Computed values

Formula & Space group & Case & Method & Remark & Result \\
\hline
ordered ZnS$_{0.25}$Se$_{0.75}$ & #160 & - & Stillinger-Weber (force field) & - & mean atomic volume 22.1 Å3/atom \\
ZrO2 & Pca21 & (100) surface, 10.5 Å film & PBE & - & VBM depth below vacuum 7.30 eV \\
alpha′-Ag$_{3}$In & #221 & neutral In$_{Ag}$ center, 32-atom cell, Ag-rich growth conditions & PBE & doubtful & E$_{f}$ 0.35 eV \\
Ba-Sn compound Ba$_{2}$Sn & #62 & - & PBEsol & - & lattice parameter along the a axis 8.523 Å; b-axis length 5.548 Å; cell length c 10.55 Å \\